When a single iridium adatom at the B-type step edge, with its triangular microfacet, on zirconium (0001) is calculated with transition-state theory on RPBE with PBEsol's prefactor (remark: the same calculation in r2SCAN+rVV10 missed its lab check on barriers; the program warned about an electronic state; the slab's magnetism may be an artefact; only a scale, as the barrier is under 3 kT), the per-path rate constant for hopping along the foot of the step at 250 °C is 1.3e+11 s⁻¹ and the per-path rate constant for hopping along the foot of the step at 400 °C is 2.3e+11 s⁻¹. When a single manganese adatom at an A-type step, with its square microfacet, on Hf(0001) is calculated with transition-state theory on r²SCAN+rVV10 with PBEsol's prefactor (remark: this method missed its lab check on barriers; the search for paths was incomplete; a saddle lies slightly off the traced path; functionals disagree on its spin; the slab's magnetism may be an artefact), the per-path rate constant for hopping along the foot of the step at 25 °C is 580000 s⁻¹, the per-path rate constant for hopping along the foot of the step at 100 °C is 1.7e+07 s⁻¹, the per-path rate constant for hopping along the foot of the step at 250 °C is 7.8e+08 s⁻¹ and the per-path rate constant for hopping along the foot of the step at 400 °C is 6.6e+09 s⁻¹. When a single ruthenium adatom at an A-type step, with its square microfacet, on Re(0001) is calculated with transition-state theory on PBEsol with r²SCAN+rVV10's prefactor (remark: the same calculation in r2SCAN+rVV10 missed its lab check on barriers), the per-path rate constant for hopping along the foot of the step at 25 °C is 2.3e-08 s⁻¹, the per-path rate constant for hopping along the foot of the step at 100 °C is 0.00030 s⁻¹, the per-path rate constant for hopping along the foot of the step at 250 °C is 14 s⁻¹ and the per-path rate constant for hopping along the foot of the step at 400 °C is 5700 s⁻¹.